First-principles data

r2SCAN gives Zr8N8Te3Se [Imm2, no. 44] a mean distance from Te to its 12 nearest neighbours of 3.224 Å.